We ran r²SCAN on Au₂CNV₄ (space group P3̄m1) and found that its N 2p orbital occupancy per atom is 4.1 and its occupied N 2p band center relative to the Fermi level is -6.58 eV.
We ran r²SCAN on HoInPd (space group P6̄2m) and found that its atomic volume is 21.4 Å^3/atom.
When Cu₂Sc₃Zr (space group P4mm) is calculated with r²SCAN, the number of electrons per f.u. not assigned to any atom is 0.24.
When As₂Ca₃Rh (space group Pnma) is calculated with r²SCAN, the principal EFG component Vzz at the Rh site is 11.0 ×10²¹ V/m² and the asymmetry parameter η of the Rh EFG tensor is 0.50.
When Al₂Pt₂Sr (space group I4/mmm) is calculated with r²SCAN, the bulk modulus B0 is 97 GPa.
We ran r2SCAN+U on CrO₄Rh (space group I4₁md) and found that its absorption cross section per particle volume (C_abs/V) for a small sphere immersed in water, 400 to 700 nm is 10 μm²/μm³ and its absorption cross section per particle volume (C_abs/V) for a small sphere immersed in water, 700 to 1350 nm is 12 μm²/μm³.
We ran HSE on FOSc (space group Pbca) and found that its theoretical smallest direct band-gap energy Eg,dir is 6.55 eV and its theoretical E_gap with SO coupling is 6.53 eV.
We ran r²SCAN on GaGeIr₄Zn₂ (space group P4/mmm) and found that its mean imaginary part of the interband dielectric function from 800 to 2500 nm is 17.
When Fe₇Ni (space group I4/mmm) is calculated with r²SCAN, the slope of ln(magnetic moment) vs. ln(volume) is 0.48 and the hydrostatic bulk modulus is 184 GPa.
We ran r²SCAN on Mo₅Ti₄ (space group C2/m) and found that its formation energy per atom is -0.12 eV atom⁻¹.
When tetragonal Heusler FeRh₂Sn is calculated with r²SCAN, the orbital-resolved DOS at EF for Rh 4d (eV⁻¹ per Rh atom) is 0.23, the orbital-resolved DOS at EF for Fe 3d (eV⁻¹ per Fe atom) is 0.30, the orbital-resolved DOS at EF for Sn 5s (eV⁻¹ per Sn atom) is 0.022 and the orbital-resolved DOS at EF for Sn 5p (eV⁻¹ per Sn atom) is 0.16.
When AlHfZr₂ (space group P4/mmm) is calculated with r²SCAN, the bare plasma frequency ωpl is 3.71 eV, the Fermi-surface rms average of vF is 3.90 ×10⁵ m/s, the resistivity–mean free path product (ρλ) is 14.3 ×10⁻¹⁶ Ω m², the lowest plasma frequency ωp is 3.46 eV, the ħω_p (max) is 3.83 eV and the resistivity–mean free path product along the best axis is 13.5 ×10⁻¹⁶ Ω m².
When Na2PuBr2Cl4 (space group C2/m) is calculated with r2SCAN+rVV10, the formation energy per atom is -1.97 eV atom⁻¹.
We ran r2SCAN shifted to the HSE06 gap on AgAuF₆ (space group P312) and found that its theoretical optical absorption onset relative to Eg is 0.06 eV, its photon energy at which the direct absorption coefficient reaches 10 μm⁻¹ is 1.67 eV, its α at 589 nm (direct transitions only) is 67 per μm and its η_max of an ideal 0.5 μm thick solar cell (direct transitions only) is 29.7 %.
We ran r²SCAN on Cs3Pa2O5F2 (space group I4/mmm) and found that its magnetic moment is 0.00 μB/atom.
When Sc3Ir2Sn3 (space group P-62m) is calculated with r²SCAN, the absorption cross section per particle volume (C_abs/V) for a small sphere immersed in water, 400 to 700 nm is 14 μm²/μm³ and the absorption cross section per particle volume (C_abs/V) for a small sphere immersed in water, 700 to 1350 nm is 4.2 μm²/μm³.
When W4Mo4Cr (space group Fmmm) is calculated with r²SCAN (remark: metallic, and in good metals electrons carry most of the heat), the B/G is 2.09, the longitudinal wave speed cL is 5.82 km s⁻¹, the transverse speed of sound is 3.14 km s⁻¹, the mean sound velocity vm is 3.51 km s⁻¹, the Debye temperature θD is 420 K and the minimum lattice thermal conductivity κ_min is 1.1 W/m·K.
We ran r²SCAN on IrPt₂Y₃Zn₃ (space group P6̄2m) and found that its ε2 at 3 eV excluding the intraband (Drude) term is 13 and its ε2 at 5 eV excluding the intraband (Drude) term is 6.7.
We ran r²SCAN on CoGaSn (space group F4̄3m) and found that its reflectance at a wavelength of 450 nm is 57 %, its reflectance at a wavelength of 550 nm is 49 %, its reflectance at a wavelength of 633 nm is 45 % and its reflectance at a wavelength of 650 nm is 45 %.
We ran r2SCAN+rVV10 shifted to the HSE06 gap on Br₂Cl₂Fr₂Pb (space group I4/mmm) and found that its RI at 589 nm (polarization ⊥ c) is 1.92 and its n (E ∥ c, λ = 589 nm) is 1.93.
When Ba2Au6AlBi (space group R-3m) is calculated with r²SCAN, the ρλ along the worst axis is 36.5 ×10⁻¹⁶ Ω m².
We ran r²SCAN on Ga₂In₆Mg (space group Immm) and found that its mean Bader atomic volume of magnesium is 9.9 Å^3, its mean Bader atomic volume of indium is 27.6 Å^3 and its mean Bader atomic volume of gallium is 21.6 Å^3.
We ran r²SCAN on CoFe₂V (space group F4̄3m) and found that its ε2 at 3 eV excluding the intraband (Drude) term is 29 and its ε2 at 5 eV excluding the intraband (Drude) term is 7.1.
When Rh₃V (space group Pm3̄m) is calculated with r²SCAN, the mean atoms-in-molecules (AIM) charge on V is 1.29 e and the mean atoms-in-molecules (AIM) charge on Rh is -0.43 e.
When Co₃F₄O₂ (space group P1̄) is calculated with r2SCAN+U, the effective DOS Nv (T = 300 K) is 3.1e+20 cm⁻³, the separation of the two highest valence bands in the VBM spin channel is 0.24 eV and the depth of the opposite-spin valence-band top below the VBM is 0.06 eV.
When Cr₃Mo (space group Fm3̄m) is calculated with r²SCAN, the absorption cross section per particle volume (C_abs/V) for a small sphere immersed in water, 400 to 700 nm is 6.0 μm²/μm³ and the absorption cross section per particle volume (C_abs/V) for a small sphere immersed in water, 700 to 1350 nm is 2.0 μm²/μm³.
We ran r²SCAN on BaCu₂Si (space group R3m) and found that its shortest Cu–Cu distance is 2.42 Å, its Cu–Si nearest-neighbor distance is 2.42 Å and its Ba–Cu nearest-neighbor distance is 3.17 Å.
When Au₃PdSr₂ (space group Pmm2) is calculated with r²SCAN, the absorption cross section per particle volume (C_abs/V) for a small sphere immersed in water, 400 to 700 nm is 20 μm²/μm³ and the absorption cross section per particle volume (C_abs/V) for a small sphere immersed in water, 700 to 1350 nm is 12 μm²/μm³.
We ran r²SCAN on Cu₂V₃ (space group I4/mmm) (remark: metallic, and in good metals electrons carry most of the heat) and found that its κel at 300 K from the Wiedemann–Franz relation is 20 W/m·K, its B/G is 2.22, its longitudinal wave speed cL is 5.81 km s⁻¹, its transverse speed of sound is 3.08 km s⁻¹, its mean sound velocity vm is 3.44 km s⁻¹, its Debye temperature θD is 438 K and its minimum lattice thermal conductivity κ_min is 1.2 W/m·K.
When BiInRb₂Te₄ (space group I4̄2m) is calculated with r2SCAN+rVV10 shifted to the HSE06 gap, the RI at 589 nm (polarization ⊥ c) is 2.95 and the n (E ∥ c, λ = 589 nm) is 3.35.
When GaInRhS₄ (space group Imma) is calculated with r²SCAN, the Fermi-level density of states is 0.27 per eV per atom.
We ran HSE on Cl₆Cs₂NaPm (space group Fm3̄m) (remark: 4f levels left out) and found that its theoretical E_gap is 6.35 eV.